Formula & Case & Method & Remark & Result \\
\hline
amorphous Ga-Zn mixed oxide with a molar Ga-to-Zn ratio of 1:5 & Zn atom (bonded to 4 O; 2.39 Å from the defect) at interstitial H (charge -1; as a hydroxyl; nearest metals Zn at 2.2 Å, Zn at 2.4 Å, Zn at 2.4 Å, Zn at 2.4 Å and Zn at 2.8 Å) & r2SCAN & such values missed their lab check; a learned potential made the glass; it may ionize in a larger cell; metals trap two of the electrons, and in HSE06 such forms are almost never as stable as charge +1; includes a lasting rearrangement of the glass & QCC C_Q for Zn-67 -20.6 MHz; asymmetry ηQ of the quadrupole coupling tensor 0.58 \\
amorphous Ga-Zn mixed oxide with a molar Ga-to-Zn ratio of 1:1 & Zn atom (bonded to 4 O; 3.65 Å from the defect) at interstitial H (charge -1; as H on metal; nearest metals Zn at 1.6 Å, Zn at 1.8 Å, Ga at 2.9 Å, Zn at 3.2 Å and Zn at 3.3 Å) & HSE06 on r2SCAN geometries & such values missed their lab check; a learned potential made the glass; usually not the lowest form at this charge & QCC C_Q for Zn-67 20.6 MHz \\
amorphous In-Zn mixed oxide with a molar In-to-Zn ratio of 1:2 & Zn atom (bonded to 4 O at 1.94 to 2.17 Å), pristine, quenched model 3 & r2SCAN with semicore states & such values missed their lab check; a learned potential made the glass & QCC C_Q for Zn-67 22.9 MHz \\
amorphous Ga-Zn mixed oxide with a molar Ga-to-Zn ratio of 2:1 & Zn atom (bonded to 4 O at 1.93 to 2.03 Å), pristine, quenched model 8 & r2SCAN with semicore states & such values missed their lab check; a learned potential made the glass & QCC C_Q for Zn-67 12.3 MHz \\
amorphous In-Zn mixed oxide with a molar In-to-Zn ratio of 1:5 & Zn atom (bonded to 4 O; 2.42 Å from the defect) at interstitial H (charge +1; as a hydroxyl; nearest metals Zn at 2.4 Å, Zn at 2.4 Å, Zn at 2.6 Å, Zn at 2.6 Å and In at 2.7 Å) & LAK on r2SCAN geometries & such values missed their lab check; a learned potential made the glass & QCC C_Q for Zn-67 -14.4 MHz \\
amorphous In-Zn mixed oxide with a molar In-to-Zn ratio of 1:3 & Zn atom (bonded to 4 O; 2.30 Å from the defect) at interstitial H (charge +1; as a hydroxyl; nearest metals Zn at 2.2 Å, Zn at 2.3 Å, Zn at 2.5 Å, Zn at 2.7 Å and Zn at 2.7 Å) & r2SCAN & such values missed their lab check; a learned potential made the glass; the sign means little, as η is near 1 & QCC C_Q for Zn-67 -16.9 MHz; asymmetry ηQ of the quadrupole coupling tensor 0.90 \\
a-InGaZnO (In:Ga:Zn = 1:1:4) & Zn atom (bonded to 3 O; to 4 O without the defect; 1.74 Å from the defect) at an O vacancy (charge 0; the missing O was bonded to 1 In, 1 Ga and 2 Zn; nearest metals Ga at 1.6 Å, Zn at 1.7 Å, In at 2.1 Å, Zn at 2.6 Å and Ga at 3.3 Å) & HSE06 on r2SCAN geometries & such values missed their lab check; a learned potential made the glass & QCC C_Q for Zn-67 -13.1 MHz \\
amorphous Ga-Zn mixed oxide with a molar Ga-to-Zn ratio of 1:2 & Zn atom (bonded to 4 O; 3.36 Å from the defect) at an O vacancy (charge 0; the missing O was bonded to 1 Ga and 2 Zn; nearest metals Zn at 1.6 Å, Zn at 1.6 Å, Ga at 1.6 Å, Zn at 3.3 Å and Zn at 3.4 Å) & HSE06 on r2SCAN geometries & such values missed their lab check; a learned potential made the glass & QCC C_Q for Zn-67 12.7 MHz \\
amorphous In-Zn mixed oxide with a molar In-to-Zn ratio of 1:1 & Zn atom (bonded to 4 O at 1.94 to 2.02 Å), pristine, quenched model 6 & LAK on r2SCAN geometries & such values missed their lab check; a learned potential made the glass & QCC C_Q for Zn-67 19.5 MHz \\
amorphous InGaZnO4 & Zn atom (neighbours O at 1.83, 1.86 and 1.97 Å; nearest metal Zn at 2.76 Å; 3.94 Å from the defect) at interstitial H (charge +1; as a hydroxyl; nearest metals Zn at 2.6 Å, In at 2.6 Å, Ga at 2.6 Å, In at 2.7 Å and Zn at 2.8 Å) & LAK on r2SCAN geometries & such values missed their lab check; a learned potential made the glass; includes a lasting rearrangement of the glass & QCC C_Q for Zn-67 52.3 MHz; asymmetry ηQ of the quadrupole coupling tensor 0.63 \\
a-InGaZnO (In:Ga:Zn = 2:1:3) & Zn atom (bonded to 4 O; to 5 O without the defect; 2.42 Å from the defect) at interstitial H (charge -1; as H on metal; nearest metals Zn at 1.6 Å, In at 1.9 Å, Zn at 2.4 Å, Zn at 2.5 Å and Ga at 2.9 Å) & HSE06 on r2SCAN geometries & such values missed their lab check; a learned potential made the glass; usually not the lowest form at this charge & QCC C_Q for Zn-67 21.0 MHz \\
a-InGaZnO (In:Ga:Zn = 5:1:3) & Zn atom (bonded to 5 O; 3.99 Å from the defect) at an O vacancy holding one H (charge +1; as H on metal; the missing O was bonded to 2 In and 2 Zn; nearest metals Zn at 1.8 Å, In at 2.2 Å, In at 2.2 Å, Zn at 2.9 Å and Zn at 3.5 Å) & r2SCAN & such values missed their lab check; a learned potential made the glass & QCC C_Q for Zn-67 -15.7 MHz; asymmetry ηQ of the quadrupole coupling tensor 0.56 \\
amorphous In-Ga-Zn oxide (In:Ga:Zn = 5:1:6) & Zn atom (bonded to 4 O; 3.66 Å from the defect) at an O vacancy (charge 0; the missing O was bonded to 3 In and 1 Zn; nearest metals Zn at 1.6 Å, In at 2.1 Å, In at 2.3 Å, In at 2.8 Å and In at 2.9 Å) & HSE06 on r2SCAN geometries & such values missed their lab check; a learned potential made the glass; the sign means little, as η is near 1 & QCC C_Q for Zn-67 -18.2 MHz \\
a-InGaZnO (In:Ga:Zn = 1:3:2) & Zn atom (bonded to 4 O; 3.46 Å from the defect) at an O vacancy with one H 3.9 Å away (charge -1; as H on metal; the missing O was bonded to 2 Ga and 1 Zn; the metals nearest to the vacant site are Zn at 1.2 Å, Ga at 1.8 Å, Ga at 2.2 Å, Zn at 3.1 Å and Zn at 3.6 Å) & HSE06 on r2SCAN geometries & such values missed their lab check; a learned potential made the glass; metals trap two of the electrons, and in HSE06 such forms are almost never as stable as charge +1; includes a lasting rearrangement of the glass & QCC C_Q for Zn-67 -20.2 MHz \\
amorphous In-Ga-Zn oxide (In:Ga:Zn = 1:1:2) & Zn atom (with a share of the trapped electrons; neighbours O at 1.96, 2.01 and 2.10 Å; nearest metal In at 2.75 Å; 1.94 Å from the defect) at an O vacancy with one H 4.3 Å away (charge -1; as H on metal; the missing O was bonded to 2 In and 2 Zn; the metals nearest to the vacant site are In at 1.7 Å, Zn at 1.9 Å, Zn at 2.0 Å, Zn at 2.6 Å and Zn at 3.3 Å) & r2SCAN & such values missed their lab check; a learned potential made the glass; it may ionize in a larger cell; metals trap two of the electrons, and in HSE06 such forms are almost never as stable as charge +1; includes a lasting rearrangement of the glass & QCC C_Q for Zn-67 13.1 MHz; asymmetry ηQ of the quadrupole coupling tensor 0.80 \\
amorphous In-Zn mixed oxide with a molar In-to-Zn ratio of 2:1 & Zn atom (bonded to 4 O; to 5 O without the defect; 3.71 Å from the defect) at an O vacancy holding one H (charge +1; as H on metal; the missing O was bonded to 4 In; nearest metals In at 2.1 Å, In at 2.2 Å, In at 2.4 Å, In at 2.8 Å and Zn at 3.7 Å) & r2SCAN & such values missed their lab check; a learned potential made the glass; the structure isn't a minimum in HSE06 & QCC C_Q for Zn-67 30.7 MHz; asymmetry ηQ of the quadrupole coupling tensor 0.26 \\
a-InGaZnO (In:Ga:Zn = 2:3:1) & Zn atom (bonded to 4 O; 3.90 Å from the defect) at interstitial H (charge -1; as a hydroxyl; nearest metals Ga at 2.4 Å, Ga at 2.5 Å, In at 2.6 Å, Ga at 2.8 Å and In at 3.2 Å) & LAK on r2SCAN geometries & such values missed their lab check; a learned potential made the glass; the structure isn't a minimum in HSE06; metals trap two of the electrons, and in HSE06 such forms are almost never as stable as charge +1; the sign means little, as η is near 1 & QCC C_Q for Zn-67 8.1 MHz \\
amorphous In-Ga-Zn oxide (In:Ga:Zn = 1:4:1) & Zn atom (bonded to 4 O; 3.48 Å from the defect) at interstitial H (charge -1; as a hydroxyl; nearest metals Ga at 2.4 Å, In at 2.7 Å, Ga at 3.0 Å, Ga at 3.3 Å and Ga at 3.4 Å) & HSE06 on r2SCAN geometries & such values missed their lab check; a learned potential made the glass; metals trap two of the electrons, and in HSE06 such forms are almost never as stable as charge +1; includes a lasting rearrangement of the glass & QCC C_Q for Zn-67 -30.4 MHz \\
a-InGaZnO (In:Ga:Zn = 1:2:1) & Zn atom (bonded to 5 O at 1.93 to 2.18 Å), pristine, quenched model 8 & LAK on r2SCAN geometries & such values missed their lab check; a learned potential made the glass & QCC C_Q for Zn-67 -17.6 MHz \\
a-InGaZnO (In:Ga:Zn = 2:1:2) & Zn atom (bonded to 4 O at 1.89 to 2.05 Å), pristine, quenched model 6 & r2SCAN with semicore states & such values missed their lab check; a learned potential made the glass & QCC C_Q for Zn-67 -26.9 MHz \\
amorphous In-Ga-Zn oxide (In:Ga:Zn = 10:1:1) & Zn atom (bonded to 4 O; 2.74 Å from the defect) at an O vacancy holding one H (charge -1; as H on metal; the missing O was bonded to 4 In; nearest metals In at 1.7 Å, In at 1.9 Å, In at 2.6 Å, In at 2.6 Å and In at 4.0 Å) & HSE06 on r2SCAN geometries & such values missed their lab check; a learned potential made the glass; it may ionize in a larger cell; metals trap two of the electrons, and in HSE06 such forms are almost never as stable as charge +1 & QCC C_Q for Zn-67 -16.8 MHz \\
a-InGaZnO (In:Ga:Zn = 1:3:6) & Zn atom (with a share of the trapped electrons; neighbours O at 1.96, 2.02 and 2.03 Å; nearest metal Zn at 2.51 Å; 2.81 Å from the defect) at interstitial H (charge -1; as a hydroxyl; nearest metals Zn at 2.3 Å, Zn at 2.3 Å, Zn at 2.6 Å, Zn at 2.7 Å and In at 2.8 Å) & HSE06 on r2SCAN geometries & such values missed their lab check; a learned potential made the glass; metals trap two of the electrons, and in HSE06 such forms are almost never as stable as charge +1 & QCC C_Q for Zn-67 -8.2 MHz; asymmetry ηQ of the quadrupole coupling tensor 0.73 \\
a-InGaZnO (In:Ga:Zn = 3:2:1) & Zn atom (bonded to 5 O; 3.83 Å from the defect) at an O vacancy holding two H (charge 0; as two H on metals; the missing O was bonded to 2 In, 1 Ga and 1 Zn; nearest metals Zn at 1.7 Å, Ga at 2.0 Å, In at 2.8 Å, In at 2.8 Å and In at 3.2 Å) & r2SCAN & such values missed their lab check; a learned potential made the glass; includes a lasting rearrangement of the glass & QCC C_Q for Zn-67 -22.9 MHz; asymmetry ηQ of the quadrupole coupling tensor 0.68 \\